DFT results

Co₃Cu₄ (No. 166), Ni incorporated on the Cu sublattice (next to 6 Co and 6 Cu), doped with 6.25% nickel / GGA-PBEsol / density of states within about 0.4 eV of the Fermi energy 0.934 states/eV per atom / near-EF spin polarization -59.82 % / total spin magnetic moment of the cell 19.38 μ_B / largest local spin magnetic moment μ_spin 1.655 μ_B
NiPtO₄ (No. 10) / rev-vdW-DF2 / enthalpy of mixing ΔH_mix from the P3̄m1 end members NiO₂ and PtO₂ 21.45 meV per atom
TiO₂-II(110), 10.5 Å thick / r2SCAN meta-GGA / surface energy γ 1.12 J m⁻² [experiment: TiO2 (rutile, P42/mnm): mean surface energy = 2.2 J/m² (surface enthalpy)]
CuC4N2H4Cl2, Zn substituting for Cu in a sheet, 1 in 4 / HSE06 hybrid DFT / unit-cell parameter a 3.799 Å / lattice parameter b 6.892 Å / separation of the outermost nuclei along the surface normal 4.109 Å / average distance from the dopant site to its 2 nearest neighbors 2.157 Å / ΔA_atom/A_atom -0.722 %